Formula & System & Functional & Remark & Thermochemical threshold energy at 0 K [eV] \\
\hline
dissociative electron attachment to gas-phase La(NH₂)₂ producing La(NH₂)⁻ and NH₂ & - & B2GP-PLYP-D3(BJ)//ωB97X-D3(BJ) & not checked against measurements; spin-contaminated & 3.45 \\
the gas-phase dissociative ionization e⁻ + CF3CH2 → CF3⁺ + CH2 + 2 e⁻ & parent molecule: 2,2,2-trifluoroethyl radical & PBE0-D3(BJ)//ωB97X-D3(BJ) & not checked against measurements & 13.58 \\
EI fragmentation GeF₂(NH₂) + e⁻ → [NH₂]⁺ + GeF₂ + 2e⁻ (gas phase) & - & B2GP-PLYP-D3(BJ)//ωB97X-D3(BJ) & not checked against measurements & 12.44 \\
electron-impact ion-pair formation from gas-phase VO₂Br giving VO₂⁺ and Br⁻ & - & B2GP-PLYP-D3(BJ)//ωB97X-D3(BJ) & not checked against measurements & 8.79 \\
gas-phase dissociative ionization e⁻ + Ti(NMe2)(OH) → Ti(OH) + NMe2⁺ + 2 e⁻ & - & CCSD(T)//ωB97X-D3(BJ) & not checked against measurements; a ground state's spin is unsure; the ion is taken intact, though it has a lower isomer & 12.84 \\
electron-impact ion-pair formation from gas-phase BiI₂ giving BiI⁺ and I⁻ & - & CCSD(T)//ωB97X-D3(BJ) & not checked against measurements & 6.40 \\
electron-impact cracking of Fe(C₄H₆)(CO) gas to Fe(C₄H₆)⁺ + CO + 2e⁻ & ligand: butadiene & B2GP-PLYP-D3(BJ)//ωB97X-D3(BJ) & not checked against measurements; spin-contaminated & 8.36 \\
the gas-phase dissociative ionization e⁻ + Si(SiMe3)F3 → SiF3 + SiMe3⁺ + 2 e⁻ & - & B2GP-PLYP-D3(BJ)//ωB97X-D3(BJ) & not checked against measurements & 9.87 \\